Simulation summary

MgInBi in F-43m by GGA-PBEsol → enthalpy of formation -0.08 eV/atom
CsKH2Br4 in I422 by HSE → enthalpy of formation -1.14 eV/atom